Computed values

AlN (P63mc), ordered alloy with Mg on 1 of 8 Al sites, wurtzite structure, neutral Al7MgN8 cell of symmetry P3m1, in tension along [0001], other stresses relaxed by r²SCAN => magnetic moment (per 16-atom cell, at 12.5% tensile strain) 1 μB, magnetic moment (per 16-atom cell, at 14.2% tensile strain) 1 μB, magnetic moment (per 16-atom cell, at 14.7% tensile strain) 1 μB, magnetic moment (per 16-atom cell, at 15% tensile strain) 1 μB, magnetic moment (per 16-atom cell, at 15.3% tensile strain) 1 μB
Fe (#229), in tension along [100], other stresses relaxed by PBEsol => magnetic moment (per 1-atom cell, at 0% tensile strain) 2.1 μB, magnetic moment (per 1-atom cell, at 1% tensile strain) 2.1 μB, magnetic moment (per 1-atom cell, at 2.5% tensile strain) 2.11 μB, magnetic moment (per 1-atom cell, at 5% tensile strain) 2.13 μB, magnetic moment (per 1-atom cell, at 7.5% tensile strain) 2.16 μB, magnetic moment (per 1-atom cell, at 10% tensile strain) 2.19 μB
Co (#194), in compression along [0001], other stresses relaxed by PBEsol => magnetic moment (per 2-atom cell, at 0% compressive strain) 3.14 μB, magnetic moment (per 2-atom cell, at 0.8% compressive strain) 3.13 μB, magnetic moment (per 2-atom cell, at 2% compressive strain) 3.11 μB, magnetic moment (per 2-atom cell, at 4% compressive strain) 3.08 μB, magnetic moment (per 2-atom cell, at 6% compressive strain) 3.06 μB, magnetic moment (per 2-atom cell, at 8% compressive strain) 3.02 μB